Simulation summary

| Crystal | Space group | System | Theory | Remark | Result |
|---|---|---|---|---|---|
| near-interface C_O plus H in an a-HfO2/a-In2O3 stack | - | 2.3 Å into the amorphous In2O3 from interface 1 | TASK | one site in one model; shallow levels aren't counted; the passivant doesn't stay bonded at the defect; includes a wider rearrangement of the stack; its depth differs with its charge | stable defect charge from VBM to CBM of amorphous In2O3 7 e |
| RhSi | Pnma | vacancy-mediated migration of Ni, on Rh's site, paired with a vacancy of Rh, axes b < a < c | DFT-r2SCAN | - | net atomic charge of Ni from Bader analysis, lowest-energy state -0.19 e; magnetic moment of the nickel atom in the minimum-energy configuration 0 μB; relaxation volume in the lowest-energy state -8.4 Å³; shortest Ni–Si interatomic distance in the most stable configuration 2.36 Å; shortest Ni–Rh interatomic distance in the most stable configuration 2.78 Å |
| hydroxylated m-ZrO2(001) (7.5 bridging OH/nm²) after adsorption of 5.6 HF/nm² | - | 1.07 nm² cell | r²SCAN+rVV10 | a lower structure may exist; a rebuilt layer, which a real surface needn't reach; from a provisional projection | average F–Zr ICOHP of added F bonded to 1 Zr -4.62 eV; mean fluorine–zirconium bond order (ICOBI) for added fluorine bound to 1 Zr 0.53 |
| single Si adatom on α-quartz SiO2(0001) with 9.7 geminal silanols per nm² | - | - | DFT-PBEsol | not checked against measurements; the adatom is only metastable, as it can react with the surface | E_b of the adatom relative to the free atom (negative = bound) -1.048 eV |
| transfer of one hydrogen atom from CH3OH* to the surface, leaving CH2OH*, on Ru(0001) initially covered with 1.9 Cp rings/nm² | - | 1.59 nm² cell | rev-vdW-DF2 | this method missed its lab check on clean surfaces' barriers; the clean surface's cell may differ in width | difference in gas-referenced transition-state energy between the covered and clean surfaces (covered − clean) 0.20 eV |
| the aqueous equilibrium [TeO(OH)2(H2O)2] + C6H8O7 ⇌ [Te(C6H6O7)(OH)2(H2O)] + 2 H2O | - | ligand, in any protonation state: citrate | r²SCAN-D4/SMD//B3LYP-D4 with 12 explicit outer waters | not checked against measurements, and ωB97M-V/SMD's mean absolute error on binding constants is 2.5 log units | log10(K_eq) at T = 25 °C 4.5 |
| gas-phase reaction Ru(dmpd)2 + Si(NH2)4 → Ru(dmpd)(NH2) + Si(NH2)3(CH(C(CH2)(CH3))2) | - | second reactant: a molecular model of an amino group; surface modeled: silicon nitride; dmpd: 2,4-dimethylpentadienyl | r²SCAN-D4//ωB97X-D3(BJ) | not checked against measurements; the saddle lies below the separated products; another of the model's groups binds in the highest saddle, which may lie too low; a lower saddle may exist | enthalpy of activation at 298 K (singlet pathway, from separated reactants) 188.3 kJ/mol |
| aqueous reaction with reactants HBr and Zn(OH)(TeH)(H2O)2 and products ZnBr(OH)(H2O)2 and TeH2 | - | undissociated molecules at 1 mol/L in pure water, no explicit solvent | r²SCAN-D4/SMD//B3LYP-D4 | checked against only a few measurements | reaction Gibbs energy Δ_rG at 25 °C -48.3 kJ/mol |
| bond-breaking step N2O* → NO* + N* on oxygen-precovered iridium (111), 9.7 O nm⁻² | - | 1.03 nm² cell | RPBE//rev-vdW-DF2 | the layer rearranges into a higher form than its reference, and a lower one may exist; the search may have missed a lower arrangement of the layer | E_TS − E(separately adsorbed products) 0.70 eV; E_TS relative to the gas-phase reactant 1.95 eV |
| OH-terminated α-Al2O3(0001) with 15.3 bridging OH nm⁻² | - | band of the Al-O stretch of OH bonded to two Al (mixed with the bend of OH bonded to two Al; 3 modes per cell) at the reacting site after the step O-H* + O-MoF5* → (O)2MoF4* + HF (earlier: MoF6 binds at O-H and loses F as HF), 1.4 nm² cell | r²SCAN+rVV10 | such values missed their lab check in r2SCAN+rVV10; the product may have lower forms; less sure, as it couples to atoms that were held | mean harmonic wavenumber weighted by IR intensity 708 cm^-1 |
| amorphous oxide of In and Ga in the atomic ratio 3:1 | - | In atom (bonded to 6 O; to 7 O without the defect; 2.59 Å from the defect) at an O vacancy (charge +2; the missing O was bonded to 2 In and 2 Ga; nearest metals Ga at 2.0 Å, Ga at 2.1 Å, In at 2.6 Å, In at 2.7 Å and In at 3.6 Å) | HSE06 on r²SCAN geometries | such values missed their lab check, which had only other elements; a learned potential made the glass | ¹¹⁵In NMR quadrupolar coupling parameter C_Q 216 MHz |
| Ag | Fm-3m | Ru on Ag's site at the 1/2⟨110⟩ edge dislocation, Burgers vector 1/2⟨110⟩, line along ⟨112⟩, glide plane (111), one defect per 9.9 Å of line | DFT-PBEsol | - | shortest interatomic distance to Ru at the core 2.76 Å; Löwdin charge on Ru at the dislocation core -0.38 e; distance from the dislocation core center to the most stable site 6.4 Å; excess Voronoi volume of the lowest-energy site, evaluated in the undecorated dislocation core -2.1 % |
| amorphous oxide of Ga and Zn in the atomic ratio 1:1 | - | O atom (bonded to 2 Ga and 1 Zn; 3.80 Å from the defect) at an O vacancy (charge 0; the missing O was bonded to 1 Ga and 2 Zn; nearest metals Ga at 1.4 Å, Zn at 1.5 Å, Zn at 1.8 Å, Ga at 3.3 Å and Ga at 3.4 Å) | DFT-r2SCAN | not checked against measurements; a learned potential made the glass; with the core hole its sign may differ | O 1s binding energy shift in the initial-state approximation, relative to the O mean in the pristine film 0.23 eV; initial-state ΔBE(O 1s) vs. the same atom without the defect -0.02 eV |
| P-4m2 phase of InAlP2 with carbon substituted for 3.12% of its indium atoms (3.4×10²⁰ dopants per cm³) | - | ordered alloy, periodic array of neutral dopants, at the undoped r2SCAN lattice, site symmetry m, no spin-orbit coupling | TASK on r²SCAN geometries | not checked against measurements; another form is close in energy, and other methods may prefer it; one dopant per cell can't show mixed charge states | number of free carriers per dopant atom in the host bands 0.00 |
| HfZrO4 | Pc | (Si_Hf–Va_O) defect complex, on the O site with 2 Hf + 1 Zr neighbours at a mean 2.11 Å, net spin 0 μB at charge +2 and 1 μB at charge +1 | HSE06 + one-dimensional multiphonon theory | one charge is never the lowest (negative U); from an extrapolated curve; near or past the s-wave limit, so it only shows fast capture; such values missed their lab check badly, and real capture can be far faster | direct multiphonon electron capture cross-section at 300 K, charge state +2 4e-13 cm²; direct multiphonon electron capture cross-section at 150 K, charge state +2 7.3e-13 cm²; direct multiphonon electron capture cross-section at 450 K, charge state +2 2.8e-13 cm²; direct multiphonon rate coefficient for electron capture at T = 300 K into the defect with initial charge q = +2 3.5e-06 cm³/s; apparent activation energy for thermally activated electron capture, from σ_n(T) near 300 K, capture at charge +2 -0.02 eV |
| tetragonal rutile SnO2 | - | Cr_Sn center, charge +1, spin 1/2, about D2h symmetry, nucleus: O with 1 Cr at 1.89 Å and 2 Sn at 2.15 Å, 1.89 Å from the atom with the most spin, mean of 2 alike | DFT-HSE06 | the ground state is unsure | ¹⁷O A_iso 3.47 MHz; ¹⁷O anisotropic hfi parameter (A∥ − a)/2 3.97 MHz; electric quadrupole interaction constant eQV_zz/h of O-17 4.80 MHz; EFG asymmetry parameter η 0.64; N↑ − N↓ in the atom's Voronoi cell -0.054 electrons; integrated s spin density inside the atomic PAW sphere -0.001 electrons |
| cubic GaAs | - | (Be_Ga–Va_As) defect complex, in its lowest form at each charge | DD-r²SCAN | - | defect relaxation volume for q = 0 -18.4 Å³; minimum dE_f/dε over defect orientations for biaxial tensile strain in the (001) plane, charge state 0 69 meV/%; largest (most positive or least negative) strain derivative of the formation energy among defect orientations, (001) biaxial tension, q = 0 157 meV/%; strain sensitivity of the defect formation energy under [110] uniaxial tensile stress, signed minimum over orientations (q = 0) 12 meV/%; rate of change of the formation energy with uniaxial-stress tensile strain along [110], q = 0, highest value over orientations 142 meV/% |
| HfN | Fm-3m | free-standing (100) slab, 0.9 nm thick,, 4 atomic layers | DFT-r2SCAN | - | electronic density of states at the Fermi energy, N(E_F) 0.457 states/(eV atom) |
| Si-O bond cleavage in the Si(OH)3-OC(O)CH3 cluster model of deposited SiO2 by H3PO4 in aqueous solution | - | 3 further explicit waters, etchant at 1 mol/L, associative path | LC-ωPBE-D3(BJ)/SMD//B3LYP-D4 | this method missed its lab check; the change with temperature is unreliable | log10 of the per-bond transition state theory rate in s⁻¹ at 80 °C in 1 M etchant 5.2; log10 of the per-bond transition state theory rate in s⁻¹ at 160 °C in 1 M etchant 4.4 |
| acetylacetonate detachment step Al(C5H7O2)Cl* → AlCl* + C5H7O2* on RuAl(110) (Al/Ru-terminated) | - | acac: acetylacetonate | rev-vdW-DF2 | DFT didn't follow the whole path | length of the breaking Al-O bond in the transition state 2.32 Å; ν_imag of the transition state (magnitude, slab frozen) 157 cm^-1; Q_ads^TS (Bader, net) -0.61 e; ZPE correction to the forward barrier 0.00 eV |
| bare RuO2(110) | - | ordered monolayer of the amine C18H39N (R-NH2 → RNH2*, R = octadecyl), 5.1 molecules per nm², 2 per cell | rev-vdW-DF2 | this kind of calculation missed its lab check; r2SCAN+rVV10's magnetism here may be an artefact; such changes were mostly too negative; without spin, though the layer may be magnetic | coating-induced work function change -2.31 eV |
| rhombohedral Bi2Te3 | R-3m | Br on Te's site, on the 3a site with 6 Bi neighbours at a mean 3.27 Å | r²SCAN+rVV10 | - | Bader charge on Br for defect charge state q = +1 -0.64 e |
| 4H-SiC | - | (C_i–O_i) defect complex, net spin 1 μB at charge -1 and 0 μB at charge -2 | HISS + one-dimensional multiphonon theory with HSE06 coupling | such values missed their lab check badly, and real capture can be far faster | direct multiphonon electron capture cross-section at 300 K, charge state -1 1.4e-18 cm² |
| extra cobalt atom in porous organosilicate glass (SiCOH) with a 2:3 methyl-to-Si ratio | - | charge +1, mean over cells | PBEsol on r²SCAN geometries | not checked against measurements; the glass is a bond-switching model; a saddle is unconfirmed; a lower path may be missing | barrier to diffuse 10 Å from its lowest-energy site 0.71 eV |